Computed values

HISS predicts that an O vacancy decorated with NH near the interface of amorphous Al2O3 on amorphous InGa3Zn2O8 (a-InGa3Zn2O8 side of interface 1, d = 0.3 Å) (remark: one site in one model; the passivant doesn't stay bonded at the defect; the same calculation in HSE06 missed its lab check) has a (+2/+1) charge transition level above the VBM of amorphous InGa3Zn2O8 of 1.25 eV and a (+1/0) charge transition level above the VBM of amorphous InGa3Zn2O8 of 1.60 eV. TASK predicts that missing O atom with N added, near the boundary of amorphous HfO2 on amorphous InGa3Zn2O8 (a-HfO2 side of interface 2, d = 0.1 Å) (remark: one site in one model; includes a wider rearrangement of the stack; the same calculation in HSE06 missed its lab check) has a (+1/-1) charge transition level above the VBM of amorphous InGa3Zn2O8 of 1.10 eV.